Mo(110) slab with a p(2×1) array of O adatoms in threefold-coordinated hollows (½ monolayer), surface Mo atom (bonded to 2 O and 10 Mo, and to O of the adsorbate; 1.1 Å below the adsorbate-free surface's top heavy atom) beside intact adsorbed OH, coverage 0.89 per nm²
functional: PBEsol ΔSCF on r2SCAN+rVV10 geometries
core-level Mo 3d5/2 binding energy (from the Fermi level, calibrated to one measured line): 228.37 eV
core-level Mo 3d5/2 binding-energy shift (relative to the substrate's own line): 0.48 eV